[DFT (r2SCAN)] TaPd6Al (P4/mmm): Fermi-level DOS including spin-orbit effects = 0.13 per eV per atom
[DFT (r2SCAN)] Zr2FeAl3 (R-3m): ΔH_f = -0.50 eV atom⁻¹